Task: estimate the LAK result for C on O's site in a stack of amorphous HfO2 between Ru(0001) electrodes (9.2 Å from the electrode's outer plane at interface 1, in the amorphous HfO2, at a site bonded to 3 Hf, 10.5×10¹³ per cm²) (remark: one site in one model; another charge is nearly as low).
Answer: charge state at the electrode Fermi level 3 e, number of electrons transferred from the defect to the electrode (Bader) 1.20 and Bader charge on C 0.56 e

Q: What does r2SCAN on r2SCAN+rVV10 geometries give for the 6-cation-layer CeO2(111) slab (fluorite, Fm-3m) in vacuum (1×2 cell, bare, doped with 2 Y for Ce and 1 O vacancy per 102 Å² cell, dopants in the outermost cation layer) (remark: not checked against measurements)?
A: The solution energy (taking up bixbyite Y2O3 and giving off fluorite CeO2) is 0.322 eV per Y and the Δ(E_vac,near − E_vac,far) on doping (faces near to and far from the dopants) is -0.31 eV.

Task: estimate the optB88-vdW//rev-vdW-DF2 result for the loss of one H atom from adsorbed CH3CH2OH to the Mo(110) surface, leaving CH2CH2OH* and H*, at a PF3 precoverage of 3.6 per nm² (1.12 nm² cell) (remark: the same calculation in rev-vdW-DF2 missed its lab check on clean surfaces' barriers; any barrier to entering the layer is left out).
Answer: E_TS − E(gas-phase reactant) -0.63 eV

Q: What does r2SCAN+rVV10 give for one NO molecule in porous organosilicate glass (SiCOH) with a CH3:Si ratio of 2:3 (Si27C18O45H54 model) (at one cell's bottleneck, centred 2.99 Å from the nearest atom of the undisturbed glass, closest contact N to H 2.86 Å) (remark: the glass is a bond-switching model; the search can miss sites where the gas takes an electron or reacts; a lower path may be missing; the top is approximate, as no saddle converged)?
A: The jump distance is 1.4 Å, the max net atomic shift over the hop (glass atoms only) is 0.1 Å, the single-hop migration barrier from the shallower site (coarser settings) is 0.00 eV and the activation energy for that single hop out of the deeper well (coarser computational settings) is 0.01 eV.

Task: estimate the HSE06 on r2SCAN geometries result for an O atom (bonded to 1 Ga and 2 Zn; 2.88 Å from the defect) at an O vacancy (charge 0; the missing O was bonded to 1 Ga and 3 Zn; nearest metals Zn at 1.4 Å, Ga at 1.7 Å, Zn at 2.5 Å, Zn at 2.7 Å and Zn at 2.8 Å) in Ga-Zn-O in the amorphous phase (Ga:Zn at. ratio 1:2) (remark: such values missed their lab check; a learned potential made the glass).
Answer: oxygen-17 quadrupolar coupling C_Q 5.67 MHz

Q: What does r2SCAN+rVV10 give for the etch step (*C)3Si• + CH3F(g) → (*C)3SiF + CH3(g) (the dangling bond taking F from CH3F) on 4H-SiC(0001), with one H on each top Si atom (0.98 nm² cell) (remark: not checked against measurements; on the hexagonally stacked one of this polytype's two terraces)?
A: The adsorption energy ΔE_ads of the unreacted species (more negative = more strongly bound) is -0.13 eV, the E(separated products) − E(separated reactants) is -1.87 eV, the reaction energy before product desorption (relative to isolated reactants) is -1.97 eV and the desorption energy of the gas-phase product is 0.10 eV.

Q: What does r2SCAN ΔSCF on r2SCAN+rVV10 geometries give for a surface Ga atom (bonded to 3 As, and to Cl of the adsorbate; 0.4 Å below the adsorbate-free surface's top heavy atom; one of 2 alike) beside intact adsorbed TiCl4 on bare GaAs(110) (coverage 0.74 per nm²) (remark: its lab check passed, but had no case like this; its calibration, in a metal, may not carry over)?
A: The E_B(Ga 2p3/2) (adsorbate-free surface E_vac = 0, calibrated to one experimental line) is 1122.16 eV.

Task: estimate the r2SCAN+rVV10 result for the band of the symmetric B-H stretch of BH2 bonded to two Si (one mode per cell) at the reacting site after the step B2H6(g) → BH3* + BH3(g) (at the two atoms of one dimer (bare Si and bare Si)) on Si0.25Ge0.75(001) slab with 2×1 reconstruction and H passivation of the remaining surface sites (2.5 nm² cell) (remark: not checked against measurements; the product may have lower forms).
Answer: per-cell infrared absorption intensity for light polarized normal to the surface 23 km/mol

Q: What does LAK on r2SCAN geometries give for heavily beryllium-doped GaAlAs2 (P-4m2) with 12.5% aluminum-site substitution (1.4×10²¹ cm⁻³) (ordered alloy, periodic array of neutral dopants, at the undoped r2SCAN lattice, no spin-orbit coupling) (remark: the same calculation in HSE06 missed its lab check)?
A: The blue shift of the absorption edge is 0.267 eV, the optical (conductivity) effective mass of holes is 0.520 m_e and the bare plasma energy is 1.90 eV.

Q: What does HSE06 hybrid DFT give for Pb incorporated on the Al sublattice (Pb_Al) in ordered In0.125Al0.875N in Cm, #8 (an ordered alloy, on the 2a site with 4 N neighbours at a mean 1.91 Å) (remark: spin-orbit coupling matters here, and is left out; a charge may not be stable; the host's gap may be too narrow; this method missed its lab check)?
A: The ε(0/+) − E_v is 3.02 eV, the donor ionization energy (0/+) is 1.52 eV, the acceptor ionization energy (-/0) is 3.22 eV and the E_c − ε(-/0) is 1.32 eV.

Task: estimate the rev-vdW-DF2 result for the saddle-point configuration for an inward C hop at the (Ni,Si)-terminated NiSi(010) surface (axes b < a < c, 1.7 C atoms/nm², between its most stable site on the surface and that up to 2.15 Å deep) (remark: the saddle leads to a state with a displaced host atom).
Answer: maximum host-atom displacement 1.27 Å and host deformation energy 1.01 eV

Task: estimate the r2SCAN meta-GGA result for Ti2AlN in P63/mmc (MAX-phase structure, in shear on (0001) along [2-1-10], other stresses relaxed).
Answer: E_strain at shear strain γ = 15.4% 112.9 meV/atom, E_strain at shear strain γ = 17.5% 137.7 meV/atom and E_strain at shear strain γ = 21% 171.4 meV/atom

Q: What does GGA-PBEsol give for Ruddlesden-Popper Sr4Ti3O10 with 1 K for Sr and 1 Ta for Ti in 2 formula units (lowest arrangement found, stress-free, space group C2, the ideal Ruddlesden-Popper cell's axes a ≤ b, single domain at 0 K and fixed strain) (remark: the same calculation in r2SCAN+rVV10 missed its lab check; the cell is polar, so this may be a frozen ferroelectric's response)?
A: The mean static relative permittivity is 96.5, the static dielectric constant along a is 131, the total (electronic + ionic) dielectric constant along b is 134 and the c-axis static dielectric constant is 24.5.

Q: What does r2SCAN+rVV10 on rev-vdW-DF2 geometries give for an ordered monolayer of the silanetriol C10H7F17O3Si (O-H* + R-Si(OH)3 → O-Si(OH)2R* + H2O, R = 1H,1H,2H,2H-perfluorodecyl) on Si(111), with one OH on each top Si atom (remark: this kind of calculation missed its lab check; the silanes aren't cross-linked)?
A: The surface density that minimises the energy per adsorbed molecule (2.23, 2.61 and 3.13 compared) is 3.13 molecules/nm².

Task: estimate the LAK on r2SCAN geometries result for an O atom (bonded to 1 In and 2 Ga; 3.23 Å from the defect) (the higher in coupling of 2 such) at an O vacancy (charge 0; the missing O was bonded to 3 Ga; nearest metals Ga at 1.5 Å, Ga at 1.6 Å, Ga at 2.6 Å, In at 3.1 Å and Ga at 3.4 Å) in In-Ga-O in the amorphous phase (In:Ga at. ratio 1:2) (remark: such values missed their lab check; a learned potential made the glass).
Answer: oxygen-17 quadrupolar coupling C_Q 6.02 MHz

Task: estimate the ωB97M-V//ωB97X-D3(BJ) result for the gas-phase ion-pair formation e⁻ + Te(OH)(OtBu) → Te(OH)⁻ + OtBu⁺ (rearranged) + e⁻ (remark: not checked against measurements).
Answer: thermochemical threshold at 0 K 6.47 eV